First-principles data

CoBe₃O (#115) was studied in r2SCAN, where its largest atomic magnetic moment equals 1.65 μB, its saturation magnetization equals 0.00 T, its unsigned degree of spin polarisation at E_F equals 0.00 % and its energy gain of the FM state over the most stable alternative spin configuration equals -32.3 meV per magnetic atom.
ZnNiRuO₄ (#44) was studied in r²SCAN+U, where its largest atomic magnetic moment equals 1.63 μB, its saturation magnetization equals 0.00 T, its unsigned degree of spin polarisation at E_F equals 100 % and its energy gain of the FM state over the most stable alternative spin configuration equals -76 meV per magnetic atom.